{"compound": "quartz (SiO2)", "space_group": "P3221", "system": "V_O–B_Si, charge state 0, C1 symmetry", "method": "RPBE at r2SCAN's lattice", "mean distance from B to 3 O neighbours (for the defect's B) [Å]": 1.379}